Calculated properties

## WSeTe, Ga_W defect in a sheet, Ga doping level: 12.5%
r2SCAN results
remark: doubtful
work function: 5.16 eV

## SrAu6Ge (R-3m), (10-10) surface, 9.9 Å film
r2SCAN results
work function: 4.27 eV

## (110)-oriented Zr5VRu4 surface (P4/mmm), 6.8-Å-thick slab
PBEsol results
remark: doubtful
work function: 4.29 eV

## (10-10)-oriented Zr2V3Ir surface (P63/mmc), 13.3-Å-thick slab
HSE06 results
work function: 3.50 eV

## (10-10)-oriented YRh4Ga2Al surface (R-3m), 5.0-Å-thick slab
r2SCAN results
work function: 3.92 eV

## (001)-oriented CrAl8 surface (I4/mmm), 3.9-Å-thick slab
r2SCAN+SOC results
work function: 4.51 eV

## (11-20)-oriented Sr6Pt2Au surface (P-31m), 7.4-Å-thick slab
r2SCAN+SOC results
work function: 2.55 eV

## Ti2STe3 (Pm), free-standing 2D crystal, 2 layers thick
r2SCAN+rVV10 results
remark: doubtful
work function: 5.06 eV

## (100)-oriented CaRu2GeAs surface (I4mm), 8.4-Å-thick slab
vdW-DF3-opt2 results
work function: 4.43 eV

## (100)-oriented VMoRu surface (P4/nmm), 6.0-Å-thick slab
PBEsol results
work function: 4.01 eV

## (110)-oriented Ba2Pt3 surface (Cmce), 7.3-Å-thick slab
AM05 results
work function: 2.14 eV

## (001)-oriented CoGa2 surface (Cmcm), 22.4-Å-thick slab
r2SCAN results
work function: 4.28 eV